According to DFT-PBEsol, an oxygen dopant on a carbon site (O$_{C}$) in 3C-SiC (q = +2) has an O–Si distance to the 4 nearest Si neighbors of 2.00 Å and an O–Si stretching force constant for the 4 nearest Si neighbors of -1.6 eV/Å².
According to DFT-HSE06, substitutional oxygen (O$_{Si}$) in diamond cubic Si [Fd$\bar{3}$m, No. 227] (charge-neutral defect, O relaxed from the lattice site to an interstitial-like position next to a vacancy) (remark: from a small supercell, whose images affect the defect strongly) has a distance r(O–Si) to the 2 nearest Si atoms adjacent to O or to its site before relaxation of 1.69 Å, an O–Si bond-stretching force constant k (2 closest Si among the neighbours of O and of its original site) of 15.7 eV/Å², an O–Si distance (3rd to 4th nearest Si among the neighbors of O and of its initial site) of 3.00 Å and an O–Si stretching force constant for the 3rd to 4th nearest Si among the neighbors of O and of its initial site of 0.2 eV/Å².